Zn3Se2Te (P3m1, trigonal) / DFT (LDA) / mean electron effective mass: 0.06 m_e
Au4H4Se3S (Cm, monoclinic) / rev-vdW-DF2 / mean electron effective mass: 0.41 m_e
RbAu2PS4 (I222, orthorhombic) / DFT-r2SCAN (remark: doubtful) / mean electron effective mass: 0.60 m_e
Sc2Se3 (P2_1/m, monoclinic) / HLE17 (remark: doubtful) / mean electron effective mass: 1.03 m_e